La3 S1 Te2 (space group P-3m1) by hybrid DFT (HSE06) → theoretical energy band gap 0.0 eV
Fe3Al2Ge (space group P63/mmc), (10-10) surface, 8.4 Å film by hybrid DFT (HSE06) → theoretical energy band gap 0.0 eV
In4 Mn4 Nb3 Ta5 (space group I4mm) by DFT-PBEsol → theoretical energy band gap 0.0 eV
Cd2 K1 Na1 Sb2 (space group P-3m1), (11-20) facet, slab thickness = 9.6 Å by PBEsol+D3 → theoretical energy band gap 0.6 eV
LaCuGe2 (space group Cmcm), (001) surface, 8.4 Å film by DFT (r2SCAN) → theoretical energy band gap 0.0 eV
Bi1 Ca1 O4 Sb1 (space group Cm) by hybrid DFT (HSE06) → theoretical energy band gap 2.9 eV
As1 Ca2 Mg1 P1 (space group Cmc21), (010) facet, slab thickness = 7.9 Å by HISS → theoretical energy band gap 1.8 eV
Ge1 Sc6 Te5 (space group C2/m), (010) facet, slab thickness = 12.2 Å by DFT (r2SCAN) → theoretical energy band gap 0.0 eV
Cd1 Hg3 Mg4 S2 Se6 (space group Cm) by hybrid DFT (HSE06) → theoretical energy band gap 1.2 eV
C2 Ge1 Si2 Sn3 (space group P1) by hybrid DFT (HSE06) → theoretical energy band gap 0.9 eV
Ti3 W2 Zn1 (space group P4/mmm), (110) facet, slab thickness = 4.5 Å by hybrid DFT (HSE06) → theoretical energy band gap 0.0 eV
Ga3 Pt1 Ru2, (010) surface slab, approx. thickness: 13 Å, orientation: {110} (parent cubic basis), substitution: Cu for outermost Ru by DFT-PBEsol → theoretical energy band gap 0.0 eV